Compound & Symmetry & Theory & Result \\
\hline
Ge₂Si₅C & Amm2, no. 38 & LDA & enthalpy of formation 0.29 eV/atom \\
Mo₆B₃C & Amm2, no. 38 & OFR2 & mean atomic volume 11.2 Å³ per atom \\